DFT results

Crystal, Space group, Method, Volume [Å³/atom]
Pb3SrTa2Se9, P-3m1, hybrid DFT (HSE06), 31
AgZnAsO4, I-4, DFT (r2SCAN), 15